## RbMo(SO4)2 (P-3)
r2SCAN+U results
occupation n_4p per Rb atom: 6.0
centre of gravity of the occupied Rb 4p states with respect to the top of the valence band: -9.11 eV
occupation n_4d per Mo atom: 4.0
centre of gravity of the occupied Mo 4d states with respect to the top of the valence band: -2.70 eV
occupation n_3p per S atom: 1.2
centre of gravity of the occupied S 3p states with respect to the top of the valence band: -7.32 eV

## C14H19N3O3 (P-1)
r2SCAN+rVV10 results
occupation n_2p per C atom: 2.7
centre of gravity of the occupied C 2p states with respect to the top of the valence band: -4.58 eV
occupation n_1s per H atom: 0.7
centre of gravity of the occupied H 1s states with respect to the top of the valence band: -4.85 eV
occupation n_2p per O atom: 4.7
centre of gravity of the occupied O 2p states with respect to the top of the valence band: -3.45 eV